Q: What does ωB97X-D3(BJ) give for gaseous RuF4⁻ (quartet, anion of: ruthenium tetrafluoride)?
A: The net Hirshfeld charge on the Ru atom is 0.50 e, the charge on each fluorine atom by Hirshfeld partitioning is -0.38 e, the Hirshfeld spin population ρ_spin(Ru) is 2.49 and the Hirshfeld N_α − N_β for each F atom is 0.13.

Task: estimate the ωB97X-D3(BJ) result for gaseous RuMe2⁺ (quartet, cation of: dimethylruthenium).
Answer: net Hirshfeld charge on the Ru atom 0.82 e, Hirshfeld fragment charge per coordinated methyl group 0.09 e, Hirshfeld spin population ρ_spin(Ru) 2.73 and Hirshfeld spin population per CH3 ligand 0.13

Task: estimate the ωB97X-D3(BJ) result for gaseous RuH4⁻ (doublet, anion of: ruthenium tetrahydride).
Answer: net Hirshfeld charge on the Ru atom -0.14 e, lowest net atomic charge on H from Hirshfeld population analysis -0.28 e, maximum H partial atomic charge (Hirshfeld) -0.17 e, Hirshfeld spin population ρ_spin(Ru) 0.90, minimum stockholder (Hirshfeld) spin population at an individual H atom 0.01 and highest Hirshfeld atomic spin density on any H atom 0.05

Task: estimate the ωB97X-D3(BJ) result for gaseous RuFCl⁻ (quartet, anion of: chlorofluororuthenium).
Answer: net Hirshfeld charge on the Ru atom -0.08 e, net Hirshfeld charge on the F atom -0.45 e, net Hirshfeld charge on the Cl atom -0.47 e, Hirshfeld spin population ρ_spin(Ru) 2.75, Hirshfeld spin population ρ_spin(F) 0.12 and Hirshfeld spin population ρ_spin(Cl) 0.13